First-principles data

| compound | symmetry | case | lab value | method | remark | result |
|---|---|---|---|---|---|---|
| ordered In₀.₂₅Ga₀.₇₅As₀.₅Sb₀.₅ | Cmm2 | -1% (001) biaxial strain | - | DFT (PBE) | - | lowest zone-center optical phonon frequency (negative if imaginary) 49.27 1/cm |
| Mn3Pt | Pm-3m | - | a = 3.834 Å (γ', ordered Cu3Au type) | DFT (PBE) | not the ground state | theoretical density 12.37 g/cm^3; mean nearest-neighbor separation 2.575 Å; lattice parameter a 3.642 Å; average of the 12 shortest interatomic distances from the Mn site 2.575 Å |